Calculated properties

CoAl3 in Pm-3m, +3% uniaxial strain along [111]
functional: AM05
atomic volume: 13.5 Å³/atom

Ga2AlPAs2 in P3m1, trigonal, -0.5% (0001) biaxial strain
functional: GGA-PBE
lowest zone-centre optic mode frequency (negative when imaginary): 60.01 cm-1